Q: What does r²SCAN give for a nanosheet of monoclinic NbS8W3 (space group Pm) (2 layers)?
A: The electron work function is 5.93 eV.

Q: What does GGA-PBEsol give for the (001) surface of InTeS (space group P21/c) (13.2 Å film)?
A: The surface energy per unit area is 0.36 J/m².